DFT results

Hf$_{0.5}$Zr$_{0.5}$O$_2$:S in the polar Pca21 orthorhombic phase, 1.56% anion-site substitution, unstressed, one Hf$_{16}$Zr$_{16}$O$_{63}$S special quasi-random structure, single-domain, long axis labelled 1, positive 3 along the polarization relative to the fluorite parent phase / r2SCAN (remark: not checked against measurements) / e33 piezoelectric coefficient -1.45 C m⁻² / e31 piezoelectric coefficient -1.87 C m⁻² / e32 piezoelectric coefficient -1.70 C m⁻² / e15 piezoelectric coefficient -0.30 C m⁻² / e24 piezoelectric coefficient 0.71 C m⁻²
β-Si$_3$N$_4$, Hf–B complex (Hf$_{\mathrm{Si}}$–B$_{\mathrm{Si}}$), charge -1, atom: Hf with 5 N at 1.97 to 2.60 Å, part of the defect / HSE06 ΔSCF on r²SCAN geometries (remark: such values missed their lab check, which had only other elements; the frozen core may make Hf's shifts 10 to 20% too large) / Hf 4f core-level binding energy shift relative to substitutional Hf on the Si site in charge state 0 -0.58 eV
first transition state in the aqueous cleavage of the Si-O bond of Si(NH2)2(OH)-OSiH3 (a cluster model of silicon oxynitride) by HO2⁻ (keeping its O-O bond), 3 further explicit waters, etchant at 1 mol/L, associative path; at this point: Si-O forms and H transfer / B3LYP-D4/C-PCM / interatomic distance r(Si-O) for the bond to the departing group 1.708 Å / magnitude of the unstable-mode frequency 98 cm^-1 / length of the forming Si–O bond 2.161 Å / ∠(incoming group···central atom–leaving group) 178 deg
zircon-type ZrSiO$_4$, vacancy–N complex (V$_{\mathrm{O}}$–N$_{\mathrm{O}}$), charge +3, atom: Zr with 6 O at 2.04 to 2.32 Å and 1 N at 2.38 Å, 2.4 Å from the defect / r²SCAN ΔSCF (remark: such values missed their lab check, which had only other elements) / Zr 3d XPS chemical shift relative to the defect-free host 0.93 eV / Zr 3d BE shift due to initial-state effects, relative to the perfect lattice 0.97 eV / ΔE$_B$(Zr 3d) due to final-state effects (vs. the pristine host) -0.04 eV